Calculated properties

| Crystal | Case | Theory | Remark | Binding energy of occupied level 27 counted down from the HOMO, degenerate levels counted once [eV] | Binding energy of occupied level 28 counted down from the HOMO, degenerate levels counted once [eV] | Binding energy of occupied level 29 counted down from the HOMO, degenerate levels counted once [eV] |
|---|---|---|---|---|---|---|
| gaseous SiCl3(acac) | name: (acetylacetonato)trichlorosilane | G0W0@ωB97X-D3(BJ)//ωB97X-D3(BJ) | not checked against measurements | 26.2 | 32.8 | 33.6 |